We ran HSE06-D3(BJ)//r2SCAN+rVV10 on the etch step H2O2(g) → H2O (near the surface, with no covalent bond to it) + O (on the site's own Si and its neighbour Si), with the surface's Si-Si parted (the first reaction of H2O2 near the Si-Si back bond of (*O)(*Si)(*SiH)SiH; O inserted in one of its back bonds) on Si(100)-(2×1), with one H on each dimer atom (1.18 nm² cell) (remark: r2SCAN+rVV10 missed its lab check on barriers; another bond may react more easily) and found that its activation energy from the adsorbed state is 0.90 eV, its saddle-point energy relative to the separated reactants is 0.59 eV, its Eb,rev is 6.24 eV and its overall barrier (largest rise from any state to a later one) is 0.90 eV.
When the reaction [C6H5N]H* + MoO2Cl2 → [C6H5N]MoO2Cl* + HCl at a full inhibitor layer of aniline (bound by aniline → C6H6N* + H*; 1.4 per nm²), less one molecule per cell, on dehydrated a-SiO2 (1.4 free OH nm⁻², strained and exposed Si) (1.45 nm² cell) is calculated with HSE06-D3(BJ)//r2SCAN+rVV10 (remark: not checked against measurements; its electronic state is in doubt; one patch of a glass that a learned potential made; the slab has a lower form), the activation barrier from the adsorbed state is 1.27 eV.
We ran ωB97M-V//r2SCAN+rVV10 on the reaction Hthd → thd* + H* (by O-H scission, opening one of the surface's Si-N bonds; Hthd = 2,2,6,6-tetramethyl-3,5-heptanedione (enol)) on amorphous Si3N4 with surface densities of 4.3 NH2 and 4.3 NH per nm² (2.33 nm² cell) (remark: r2SCAN+rVV10 missed its lab check on barriers; its edge-sharing tetrahedra may be unusually reactive; one patch of a glass that a learned potential made; the slab has a lower form) and found that its activation barrier from the adsorbed state is 0.53 eV and its ΔE‡ relative to the separated reactants is -0.46 eV.